The (13-40) surface of Tl3AsO4 in P63 (ending in half a plane of Tl2O2 over 2 Tl, AsO3, half a plane of Tl2O2 and 2 Tl, from the bulk band edges) was studied in HSE06, where its ionization potential equals 5.81 eV.
The (103) surface of Cu2InGaSe4 in I-42m (ending in half a plane of Cu over Se, from the bulk band edges) was studied in r²SCAN, where its ionization potential equals 4.94 eV.
A random alloy of BN0.964Sb0.036 in P21/m was studied in r2SCAN+rVV10 (remark: The cell didn't keep the structure that is given, since its atoms moved up to 2.7 Å from their sites and it was strained by 63%, so its values are those of a distorted form), where its mean lengths of the given structures bonds (B–N) equals 2.17 Å and its mean lengths of the given structures bonds (B–Sb) equals 2.78 Å.
the (0 0 1) rubidium ruthenate surface in Pnma (terminated by Rb over 2 O) was studied in r²SCAN, where its outer atoms move out from slab middle (Rb) equals -0.17 Å.
Substitutional nickel on the zirconium site in La₄Zr₃O₁₂ in P1 (site 1a at 0.84 0.7 0.46) was studied in r2SCAN with HSE06 band edges, where its emission width at 300 K (electron capture at charge -1) equals 0.74 eV.
La on Sr's site in SrCu2O2 in I41/amd (in the growth that favours it most) was studied in r2SCAN with HSE06 band edges, where its formation energy with Fermi level in mid gap equals 1.24 eV.
A native bismuth interstitial in Bi₂Si₃O₉ in P6₃/m was studied in r2SCAN with HSE06 band edges (remark: further charges may be stable), where its transition level above valence band (+3/+2) equals 2.61 eV, its transition level below conduction band (+3/+2) equals 2.48 eV, its transition level above valence band (+2/+1) equals 3.19 eV, its transition level below conduction band (+2/+1) equals 1.90 eV, its transition level above valence band (+1/-1) equals 3.71 eV and its transition level below conduction band (+1/-1) equals 1.38 eV.
Substitutional phosphorus on the silicon site in 3C-silicon carbide in F-43m was studied in HSE06 (remark: further charges may be stable), where its transition level below conduction band (+1/0) equals 0.04 eV. Experiment gives SiC (6H, P63mc) a defect level below the conduction band of 0.085 eV (for P, donor).
S on P's site in FeSi4P4 in P1 (site 1a at 0.16 0.01 0.31, in the growth that favours it most) was studied in r2SCAN with HSE06 band edges, where its formation energy with Fermi level at valence band top (charge +1) equals -0.25 eV and its formation energy with Fermi level at valence band top (charge 0) equals 1.58 eV.
GaSnSe₃ in Cmc2₁ was studied in r2SCAN+rVV10, where its exfoliation energy equals 16.2 meV/Å², its exfoliation energy equals 42 meV/atom, its layer states at Fermi level equals 0.25 per eV per atom, its layer work function equals 5.28 eV and its layer thickness between outermost nuclei equals 7.66 Å.
Within PBE0, a carbon–chlorine defect pair (C_{Al}–Cl_{O}) in sapphire (aluminium oxide) (remark: C_Al–Cl_O(-3) has rearranged away from the named sites; C_Al–Cl_O(-4) can rearrange into a lower defect; C_Al–Cl_O(-4) has rearranged away from the named sites; C_Al–Cl_O(-4) may not be converged; C_Al–Cl_O can rearrange into a lower defect) is found to have a transition level above valence band (-3/-4) of 7.10 eV.
Substitutional fluorine on the oxygen site in Ra₂In₂O₅ in Ima2 (site 8c at 0.01 0.75 0.25) was studied in r2SCAN with HSE06 band edges, where its transition level above valence band (+1/0) equals 1.87 eV and its transition level below conduction band (+1/0) equals 0.01 eV.
Within HSE06, Si on B's site in Pb6B10O21 in P-1 (site 2i at 0.44 0.57 0.8) is found to have a transition level above valence band (+1/0) of 3.73 eV, a transition level below conduction band (+1/0) of 0.63 eV, a transition level above valence band (0/-1) of 3.78 eV and a transition level below conduction band (0/-1) of 0.58 eV.
Within r2SCAN with HSE06 band edges, a titanium-on-magnesium antisite defect in BaMg₃TiN₄ in Cm (site 2a at 0.65 0 0.83) is found to have a zero phonon line (hole capture at charge +1) of 2.44 eV, a relaxation energy (hole capture at charge +1) of 0.39 eV, a mean phonon energy (hole capture at charge +1) of 72 meV, a lower bound on the Huang Rhys factor (hole capture at charge +1) of 5.4, a classical barrier to nonradiative capture (hole capture at charge +1) of 2.74 eV and an emission peak if radiative (hole capture at charge +1) of 2.05 eV.
Within r²SCAN, the (11-20) MgScAlO₄ surface in R3m (terminated by MgScAlO₄ over MgScAlO₄) is found to have a calculated gap at face of 4.47 eV.
Within r²SCAN, the (10-11) rhombohedral LaCuO₃ surface (terminated by half a plane of LaO over O) is found to have a surface energy of 1.54 J/m².
The (100) surface of Ni3CdN in Pm-3m (ending in NiCd over Ni2N and, on the other side, ending in Ni2N over NiCd) was studied in r²SCAN, where its mean surface energy equals 1.47 J/m² and its mean tensile surface stress averaged over directions equals 4.2 N/m.
Substitutional nitrogen on the tellurium site in Cu₂BeSiTe₄ in I-42m (in the growth that favours it most) was studied in r2SCAN+rVV10 with HSE06 band edges, where its formation energy with Fermi level in mid gap equals 2.85 eV.
A copper-on-bismuth antisite defect in Bi₂CuSbO₆ in P2₁/c (in the growth that favours it most) was studied in r2SCAN with HSE06 band edges (remark: further charges may be stable), where its formation energy with Fermi level at valence band top (charge 0) equals 1.06 eV, its formation energy with Fermi level at valence band top (charge -1) equals 1.71 eV, its formation energy with Fermi level at valence band top (charge -2) equals 3.20 eV and its formation energy with Fermi level at valence band top (charge -4) equals 7.42 eV.
Within r2SCAN+rVV10 with HSE06 band edges, B on Si's site in orthorhombic SiSe2 in Ibam (in the growth that favours it most) is found to have a formation energy with Fermi level at valence band top (charge +1) of 1.64 eV, a formation energy with Fermi level at valence band top (charge 0) of 1.03 eV and a formation energy with Fermi level at valence band top (charge -1) of 1.93 eV.
Within r²SCAN, the (10-10) hafnium tin carbide MAX phase surface (terminated by Sn (out of Hf₂Sn) over 2 Hf (out of Hf₂Sn) and 2 C) is found to have an outer atoms move out from slab middle (Sn) of 0.06 Å.
Within HSE06, the (0 0 1) CaSn₂O₄ surface in Imma (terminated by Sn over 2 O, from the bulk band edges) is found to have an ionization potential of 3.87 eV.
N on Te's site in BaGaAlTe4 in P4/nbm was studied in r2SCAN+rVV10 with HSE06 band edges (remark: further charges may be stable), where its transition level above valence band (0/-1) equals 0.47 eV and its transition level below conduction band (0/-1) equals 1.20 eV.
Within r2SCAN with HSE06 band edges, interstitial Ti in Bi2Ti4O11 in C2/c (remark: further charges may be stable) is found to have a zero phonon line (hole capture at charge 0) of 2.93 eV, a relaxation energy (hole capture at charge 0) of 0.52 eV, a mean phonon energy (hole capture at charge 0) of 73 meV, a lower bound on the Huang Rhys factor (hole capture at charge 0) of 7.1, a classical barrier to nonradiative capture (hole capture at charge 0) of 2.81 eV and an emission peak if radiative (hole capture at charge 0) of 2.41 eV.